First-principles data

With HSE06, we obtain for Ga₄Li₃RbH₄ (space group #6) a calculated band gap of 0.62 eV. With PBEsol0, we obtain for C20H17ClN2O4 (space group P1) a calculated band gap of 4.93 eV. Calculations on Ni₆SrBa (space group #166) (4 GPa) with PBEsol yield a calculated band gap of 0.00 eV. Calculations on SnCdPb₃Te₅ (space group #160) ((0001) in-plane biaxial strain of +1.6%, no out-of-plane cell relaxation) with HSE06 yield a calculated band gap of 0.88 eV. With HSE06, we obtain for rubidium cadmium chloride (space group #221) (fixed RbMnCl₃ cell) a calculated band gap of 3.40 eV. With r²SCAN, we obtain for Al₃B₃N₅Sb (space group #8) a calculated band gap of 0.00 eV. Measurements on unstrained CdS (wurtzite, P63mc) find a band gap of 2.42 eV (at Γ). With r²SCAN, we obtain for rock-salt cadmium sulfide ((110) in-plane biaxial strain of -4.5%, no out-of-plane cell relaxation) a calculated band gap of 0.48 eV. With HSEsol, we obtain for manganese silicon telluride (space group #163) (remark: not the ground state) a calculated band gap of 0.81 eV. Calculations on Ni₈Fe₃Mn (space group #69) with HSE06 yield a calculated band gap of 0.00 eV. Calculations on Al₇Ag₂Y₃ (space group #166) with vdW-DF2 yield a calculated band gap of 0.00 eV. With DSH, we obtain for C₄H₁₁NO₂Se (space group #31) (fixed C₄H₁₁NO₂S cell) a calculated band gap of 8.20 eV. With r2SCAN-L, we obtain for Ni₄Co (space group #166) (-1.2% [0001] uniaxial strain) a calculated band gap of 0.00 eV.